Computed values

According to PBEsol, with HSE06's band energies, Ag$_{2}$Cu$_{2}$TiS$_{4}$ (I$\bar{4}$2m, No. 121) (remark: not converged) has an electron mobility along the c axis of a tetragonal, trigonal or hexagonal crystal of 52 cm2/V·s and an ambipolar mobility of 50 cm2/V·s.